First-principles data

rVV10 run on graphite (C) [P63/mmc], neutral H interstitial, 36-atom cell finished: largest displacement of a host atom = 0.282 angstrom
DFT-r2SCAN run on YScN₂ [Pmmn], neutral Oᵢ, 32-atom cell finished: largest displacement of a host atom = 0.497 angstrom
DFT (LDA) run on Ge₂SSe [R3m], neutral Hᵢ, 28-atom cell finished: largest displacement of a host atom = 0.413 angstrom
DFT-PBEsol run on MoIr [P6̄m2], neutral Nᵢ, 36-atom cell finished: largest displacement of a host atom = 0.132 angstrom
DFT-PBEsol run on GeSSe [C2], neutral Liᵢ, 36-atom cell finished: largest displacement of a host atom = 0.197 angstrom
DFT-PBEsol run on TiHfCN [R3m], neutral H interstitial, 28-atom cell finished: largest displacement of a host atom = 0.124 angstrom
DFT-PBEsol run on SiO₂ [P1], neutral Hᵢ, 24-atom cell finished: largest displacement of a host atom = 0.006 angstrom
DFT-PBEsol run on α-Ga₂O₃ [R3̄c], neutral Liᵢ, 40-atom cell finished: largest displacement of a host atom = 0.281 angstrom
DFT-PBE run on ScAlCS [Pmm2], neutral Sc vacancy, 32-atom cell finished: largest displacement of a host atom = 0.428 angstrom
DFT-PBE run on SnSi₆Ge₇ [Cm], neutral Geᵢ, 42-atom cell finished: largest displacement of a host atom = 1.794 angstrom
DFT-PBEsol run on Mg₃Zn₃Se₅O [R3], neutral V_Zn (site 2 of 3), 24-atom cell finished: largest displacement of a host atom = 0.444 angstrom
DFT-r2SCAN run on tetragonal GeO₂, neutral Hᵢ, 24-atom cell finished: largest displacement of a host atom = 0.229 angstrom